RPBE run on grain boundary diffusion of P along the Σ5 (210)[001] symmetric tilt grain boundary in fcc Rh (remark: the same calculation in r2SCAN missed its lab check) finished: Q along [001] (formation + migration) = 1.29 eV, Q along [12̄0] (formation + migration) = 1.55 eV, activation energy in the easiest direction minus the bulk value = -0.61 eV, activation energy in the easiest direction minus the bulk value, plus the segregation energy = -2.45 eV
PBEsol run on grain-boundary diffusion of N along the (101̄3)[12̄10] symmetric tilt boundary of hcp Ru (remark: the same calculation in r2SCAN missed its lab check) finished: Q along [12̄10] (formation + migration) = 1.42 eV, Q along [303̄2̄] (formation + migration) = 2.28 eV, activation energy in the easiest direction minus the bulk value = 0.36 eV, activation energy in the easiest direction minus the bulk value, plus the segregation energy = -0.98 eV
r²SCAN run on Al diffusion along the fcc-Cu (001) Σ5 twist grain boundary (remark: this method missed its lab check) finished: Q along [310] (formation + migration) = 0.92 eV
r²SCAN run on C diffusion along the Σ5 (210)[001] symmetric tilt grain boundary in bcc Mo (remark: this method missed its lab check) finished: Q along [001] (formation + migration) = 1.48 eV, Q along [12̄0] (formation + migration) = 1.92 eV, activation energy in the easiest direction minus the bulk value = 0.16 eV, activation energy in the easiest direction minus the bulk value, plus the segregation energy = -2.15 eV